Crystal  Space group  Functional  Remark  ΔH$_{f}$ [eV/atom]
Fe$_{3}$Co  R-3m  DFT (LDA)  doubtful: it includes the strain energy of another functional's geometry  0.03
Nb$_{2}$Pb$_{2}$O$_{7}$  C2/m  DFT-HSE06  -  -2.22
RuTl$_{4}$O$_{4}$  C2/m  MACE-MPA-0 (machine-learned potential)  doubtful: it relaxed to a cell whose proportions differ from the given one's by over 8%  -0.74
Al$_{2}$MgSe$_{2}$S$_{2}$  P-4  DFT-PBEsol  -  -1.07